First-principles data

Formula, Symmetry, Case, Theory, Result
SrSi7N10, Pc, native nitrogen interstitial, r²SCAN with HSE06 band edges, double donor level (+2/+1) above Ev 1.19 eV; double donor level (+2/+1) below Ec 4.13 eV; donor level (+1/0) above Ev 1.60 eV; donor level (+1/0) below Ec 3.73 eV; acceptor level (0/-1) above Ev 2.85 eV; acceptor level (0/-1) below Ec 2.47 eV
GaZn2AgO4, I-42m, "fluorine on the oxygen site, at the chemical potentials of the host's decomposition phases", r²SCAN with HSE06 band edges, defect formation energy E^f for a mid-gap Fermi level 0.48 eV
AuMg2Sr, Cmcm, "(100) surface, top layer AuMg2Sr, then AuMg2Sr", r2SCAN, mean tensile surface stress (τ11 + τ22)/2 0.6 N/m
rocksalt lanthanum nitride, -, "(100) surface, top layer LaN, then LaN, from the bulk band edges", HSE06, E_vac − E_CBM 2.43 eV